gaseous Cu(OtBu), name: (tert-butoxo)copper by B2GP-PLYP-D3(BJ)//ωB97X-D3(BJ) (remark: not checked against measurements) -> VIE 8.43 eV, first adiabatic ionization energy 8.22 eV, vertical electron affinity 0.99 eV, adiabatic EA 1.05 eV, anion VDE 1.18 eV
*CH₃CCHCCH₃ → *CH₃CCHCCH₂ + *H on the Al/Rh-terminated RhAl(110) facet by harmonic transition-state theory on RPBE//rev-vdW-DF2 -> log10 of the forward rate coefficient in s⁻¹ at 200 °C 4.3, log10 of the forward rate coefficient in s⁻¹ at 300 °C 5.5, log10 of the forward rate coefficient in s⁻¹ at 400 °C 6.4, log10 of the site-normalized backward rate constant in s⁻¹ at unit coverages, 300 °C 7.8
N_O in amorphous In-Ga-Zn-O (In:Ga:Zn = 5:1:3), O site with Zn–O = 2.06 Å and In–O = 2.09, 2.12, 2.46 Å before defect formation by HSE06 (relaxed in HSE06) (remark: a learned potential made the glass; not checked against measurements, and a related check on crystals missed; one site in one model) -> (+/0) CTL below the CBM 0.75 eV, (0/-) CTL below the CBM 0.42 eV, (+/-) CTL above the VBM 1.50 eV, (+/0) CTL above the VBM 1.33 eV, (0/-) CTL above the VBM 1.66 eV
TiN(111), with a full layer of O in the places of the next N, and H on one O in three, N atom (in F2N; bonded to 2 F, and to Ti of the surface) of reacted NF3 (split into F2N (on Ti) and F (on Ti)), coverage 1.08 per nm² by r2SCAN ΔSCF on r2SCAN+rVV10 geometries (remark: its lab check passed, but had no case like this; an idealized termination; other products may be lower) -> EB(N 1s) (EF = 0, calibrated to one experimental line) 400.76 eV, ΔEB(N 1s) relative to the substrate line 3.54 eV, initial-state component of the N 1s binding energy shift with respect to the substrate line 3.16 eV, N 1s final-state shift vs. the substrate line 0.38 eV
MoCl₄···N₂H₄ precursor complex on the gas-phase oxidative-addition pathway to Mo(NH₂)₂Cl₄, triplet multiplicity by ωB97X-D3(BJ) -> length of the N-N bond cleaved in the reaction 1.45 Å, Mayer bond order of the nitrogen–nitrogen bond that breaks during the reaction 1.03, Mo–N distance for the shorter bond formed in the reaction 2.25 Å, MBO of the shorter Mo–N bond formed by the reaction 0.47, Mo-N distance, longer of the reaction's new bonds 3.22 Å, MBO of the longer Mo–N bond formed by the reaction 0.03
reaction Ni(acac)* + H* → Ni* + Hacac* on Al/Ni-terminated NiAl(110), Hacac: acetylacetone (enol), acac: acetylacetonate by RPBE//rev-vdW-DF2 (remark: this method puts whole depositions too far uphill) -> reaction energy for separately adsorbed reactants and products 1.87 eV
gas-phase dissociative electron attachment e⁻ + AlH2(OiPr) → AlH2⁻ + OiPr by CCSD(T)//ωB97X-D3(BJ) (remark: not checked against measurements) -> Eth (thermochemical, 0 K) 3.98 eV
amorphous indium gallium zinc oxide with an atomic ratio of In:Ga:Zn = 2:2:1, Ga atom (neighbours O at 1.83, 1.86, 1.86 and 1.86 Å; nearest metal Zn at 2.87 Å; 2.44 Å from the defect) at interstitial H (charge +1; as a hydroxyl; nearest metals Ga at 2.4 Å, In at 2.5 Å, Zn at 2.8 Å, Ga at 2.9 Å and In at 3.4 Å) by r²SCAN (remark: such values missed their lab check; a learned potential made the glass) -> C_Q (e²qQ/h) of ⁷¹Ga -12.6 MHz, ηQ 0.25
vacancy-compensated Ca-doped Pca2₁ ZrO₂, Ca on 6.25% of cation sites and vacancies on 3.12% of O sites, relaxed lattice parameters and positions (zero stress), one Zr₃₀Ca₂O₆₂ SQS, no configurational averaging by HSE (remark: not checked against measurements; the polar phase is strongly distorted) -> computed band gap (counting any defect levels) 5.39 eV
hydroxylated (1̄11)-oriented monoclinic HfO₂ surface with 2.3 × 10¹⁴ terminal and 2.3 × 10¹⁴ bridging OH per cm², band of the Hf-O stretch of OH bonded to two Hf (mixed with the skeletal bend at Hf bonded to three Cl and three O; one mode per cell) at the reacting site before the step O-H* + O-HfCl3* → (O)2HfCl2* + HCl (earlier: HfCl4 binds at O-H and loses Cl as HCl), 1.3 nm² supercell by GGA-PBEsol (remark: such values missed their lab check in r2SCAN+rVV10; less sure, as it couples to atoms that were held) -> harmonic wavenumber 425 cm⁻¹
the gas-phase dissociative ionization e⁻ + CF3CO → CF2CO⁺ + F + 2 e⁻, parent molecule: trifluoroacetyl radical by r2SCAN-D4//ωB97X-D3(BJ) (remark: not checked against measurements) -> Eth (thermochemical, 0 K) 13.08 eV
amorphous InGaZnO4 of low density (4.75 g/cm³), In atom (neighbours O at 2.02, 2.04, 2.10, 2.17 and 2.39 Å; nearest metal Zn at 2.95 Å; 4.6 Å from the defect) at interstitial H (charge 0; as H on metal; nearest metals In at 1.8 Å, Ga at 3.0 Å, Ga at 3.6 Å, Zn at 3.6 Å and Zn at 4.3 Å) by LAK on r2SCAN geometries (remark: a learned potential made the glass; the structure isn't a minimum in HSE06; the isotropic part lacks core polarization; this form is never the stable one in HSE06) -> ¹¹⁵In isotropic hyperfine coupling constant -76.7 MHz, smallest-magnitude principal value of the ¹¹⁵In hyperfine tensor -67.1 MHz, ¹¹⁵In hyperfine coupling tensor principal component (intermediate in magnitude) -80.8 MHz, ¹¹⁵In hyperfine interaction along the principal axis of strongest coupling -82.2 MHz
the aqueous cleavage of the Si-N bond of Si(NH2)3-NHSiH3 (a cluster model of silicon nitride) by acid hydrolysis with H3O⁺, 3 further explicit waters, etchant at 1 mol/L, associative path by LC-ωPBE-D3(BJ)/SMD//B3LYP-D4 (remark: this method missed its lab check) -> Gibbs energy of the seventh transition state relative to the separated reactants (Si-N breaks, 25 °C) -53.6 kJ/mol, relative Gibbs energy of the post-reaction complex (25 °C, separated reactants as zero) -113.3 kJ/mol
amorphous In-Ga-Zn oxide (In:Ga:Zn = 4:2:3), O atom (bonded to 3 In and 1 Zn at 1.98 to 2.38 Å), defect-free, quenched sample 4 by LAK on r2SCAN geometries (remark: such values missed their lab check; a learned potential made the glass) -> C_Q(¹⁷O) 2.41 MHz
gas-phase reaction SnMe3(NEt2) → SnHMe3 + EtN=CHMe by transition-state theory on PBE0-D3(BJ) (remark: not checked against measurements) -> log10 of the high-pressure-limit rate constant in s⁻¹ at 200 °C -13.2, log10 of the high-pressure-limit rate constant in s⁻¹ at 300 °C -8.6, log10 of the high-pressure-limit rate constant in s⁻¹ at 400 °C -5.3
oxidative attack of H₂O₂ on the Ga–As bond of the Ga(OH)₂(H₂O)–AsH₂ cluster model of GaAs in water, 1 M etchant, +4 explicit H2O, multi-step oxidation by LC-ωPBE-D3(BJ)/SMD//B3LYP-D4 (remark: this method missed its lab check; includes the metal's uptake of water; the metal may hold too few waters) -> relative Gibbs energy of the post-reaction complex (25 °C, separated reactants as zero) -321.6 kJ/mol
cubic BAs [F-43m], Ni on B's site by r2SCAN with HSE06 band edges (remark: this method missed its lab check on levels) -> 0–0 transition energy for electron capture starting from charge state 0 0.95 eV, structural relaxation energy after a defect of charge 0 captures an electron 0.11 eV, mean energy of the phonons coupled to electron capture by a center of charge 0 69 meV, Huang–Rhys factor S (lower bound, electron capture, q = 0) 1.6, classical energy barrier to non-radiative electron capture by the defect in charge state 0 1.60 eV, luminescence band width at 300 K for capture of an electron by the defect with charge 0 0.22 eV
tetragonal BaTiO₃(001) thin film (space group P4mm) with platinum (001) top and bottom electrodes shorted together, 17 cation layers, BaO-terminated, -1% biaxial strain, fcc Pt strained to match the film, abrupt interfaces, single domain by RPBE on r2SCAN+rVV10 geometries (remark: the same calculation in HSE06 missed its lab check) -> φBn at the interface where P points from the electrode into the film 0.40 eV, n-type SBH (polarization into the interface) 0.81 eV, Schottky barrier for holes ΦBp (P away from the contact) 1.54 eV, p-type SBH (polarization into the interface) 1.13 eV
ZnO [P6₃mc], Sb_O at the (0001) I2 stacking fault, charge state -1 by r²SCAN -> antimony Bader net charge at the nearest site to the fault plane -0.62 e, distance between antimony and its closest atom, for Sb on the site nearest the fault plane 2.43 Å, Bader charge on Sb in the bulk-like region far from the fault -0.66 e, dNN(Sb) far from the fault 2.434 Å
Ru₂Si [Pnma], vacancy-mediated Si self-diffusion jump, hop length 3.47 Å, hop vector (-0.5, 0, -0.3) in units of the lattice vectors a, b, c by r2SCAN + a wind-force scattering model (remark: this method missed its lab check; its sign is often wrong in transition metals) -> electron-wind parameter K = ρZ_wind for I ∥ jump vector, counted negative when the wind drives the atom along the electron flow 135 micro-ohm cm, product of wind effective charge and resistivity, K = ρZ*_wind, current along the a axis (negative if the atom is pushed with the electrons) 88 micro-ohm cm, electron-wind coefficient K = Z*_wind ρ for current along c (negative for a push along the electron flow) 199 micro-ohm cm
ZrO₂ (Pca2₁) doped with Ti at 9.38% of the cation sublattice, unstressed, one Zr₂₉Ti₃O₆₄ SQS, uniform polarization inversion, polar → tetragonal → reversed polar by r²SCAN (remark: not checked against measurements) -> ferroelectric switching barrier 32.7 meV per formula unit, energy of the polarization-reversed state with respect to the starting state, for a fixed dopant arrangement 6.2 meV per formula unit, half of the polarisation reversal 2P_s along the c-axis 46.0 μC cm⁻²
the aqueous cleavage of the Si-O bond of Si(C2H5)(OH)2-OSiH3 (a cluster model of a low-k film or a silane's monolayer) by water, 3 further explicit waters, in pure water, associative path by PBE0-D3(BJ)/SMD//B3LYP-D4 (remark: this method missed its lab check) -> G_rel of the reactant complex (RC) at 25 °C, with the infinitely separated reactants set to zero 10.0 kJ/mol, ΔGIM relative to the sum of the isolated reactants (adduct intermediate, T = 25 °C) 105.1 kJ/mol, relative Gibbs energy of the post-reaction complex (25 °C, separated reactants as zero) 23.5 kJ/mol
α-quartz SiO2 [P3221], Ir on Si's site by DD-RSH-CAM (remark: spin-orbit coupling matters here, and is left out; less sure for a partly filled d or f shell; the host's gap may be too wide) -> (+/0) CTL above the VBM 3.90 eV, (+/0) CTL below the CBM 7.02 eV, (0/-) CTL above the VBM 6.04 eV, (0/-) CTL below the CBM 4.88 eV, (-/2-) CTL above the VBM 8.70 eV, (-/2-) CTL below the CBM 2.22 eV
WSi2 [I4/mmm], Mo migration by the vacancy mechanism, on W's site, paired with a vacancy of W by optB86b-vdW on r2SCAN geometries (remark: not checked against measurements; a structure wasn't relaxed in its final electronic state; an upper bound; activation energies built on it missed their lab check) -> migration energy in the (001) plane 6.66 eV, upper-bound activation energy for migration in three dimensions 9.40 eV, highest transition-state energy among the impurity hops, referenced to the ground-state impurity–vacancy complex 6.57 eV
borophosphosilicate glass with three B and two P to 14 Si (modelled as Si28B6P4O75), one Kr atom, at one cell's lowest site, centred 2.9 Å from the nearest atom of the undisturbed glass, closest contact Kr to O 3.12 Å, at rest by r2SCAN+rVV10 (remark: the glass is a bond-switching model) -> Bader atomic charge Q(Kr) 0.02 e, largest shift in position of a host atom 1.08 Å, E_strain (glass) 0.08 eV, strain energy not recovered on removing the gas 0.04 eV
HF* → F* + H* on Al-terminated θ-CuAl₂(001) by r2SCAN+rVV10//rev-vdW-DF2 (remark: the same calculation in rev-vdW-DF2 missed its lab check; the saddle is mainly another motion than the bond's breaking) -> Ea from the adsorbed reactant 0.04 eV, energy of the activated complex relative to the reactant in the gas phase -0.21 eV
NiSi [Pnma], H trapped at a vacancy of Ni by RPBE on rescaled r2SCAN geometries (remark: not checked against measurements) -> log₁₀(N_vac/N_host) for a trapped H fraction of 0.5 at T = 100 °C -4.8, log₁₀(N_vac/N_host) for a trapped H fraction of 0.5 at T = 400 °C -2.9, log₁₀(N_vac/N_host) for a trapped H fraction of 0.5 at T = 800 °C -2.0
Si (Fd-3m) with C on 3.12% of the Si sites (1.5×10²¹ cm⁻³), periodic array of neutral dopants, at the undoped r2SCAN lattice, no spin-orbit coupling by r²SCAN (remark: not checked against measurements) -> number of free charge carriers in the host bands per impurity atom 0.00
Cu + Y system (two neutral atoms in free space), minimum-energy electronic state among those found by scalar-relativistic r2SCAN -> splitting between the two lowest-energy electron configurations found (R = 1 Å) 0.75 eV, splitting between the two lowest-energy electron configurations found (R = 1.1 Å) 0.70 eV, splitting between the two lowest-energy electron configurations found (R = 1.2 Å) 0.65 eV, splitting between the two lowest-energy electron configurations found (R = 1.3 Å) 0.57 eV, splitting between the two lowest-energy electron configurations found (R = 1.4 Å) 0.48 eV, splitting between the two lowest-energy electron configurations found (R = 1.5 Å) 0.36 eV
B3 AlAs, Sb-for-As substitution, neutral charge state, defect density 1×10²⁰ cm⁻³ by PBEsol (partly with r2SCAN force constants) + T-matrix and Boltzmann transport (remark: the same calculation in r2SCAN missed its lab check) -> κ_lat(200 K) 61.2 W/m-K, κ_lat(400 K) 32.3 W/m-K, κ_lat(600 K) 21.5 W/m-K
ZrO₂ with the monoclinic P21/c structure, Al acceptors on 6.25% of the cation sublattice, O-site vacancies (1.56%) providing charge compensation, epitaxially strained to the (001) plane of the polar phase at +3% biaxial strain, in its own lowest-energy orientation, single Zr₃₀Al₂O₆₃ SQS by r²SCAN (remark: not checked against measurements) -> computed band gap (counting any defect levels) 4.21 eV
Mo(CO)₂(a) → Mo(CO)(a) + CO(a) on the molybdenum (110) surface by rev-vdW-DF2 (remark: this method missed its lab check; an earlier saddle may be higher; the saddle is mainly another motion than the bond's breaking; the top lies below the separated reactants or products) -> Ea from the adsorbed reactant 0.41 eV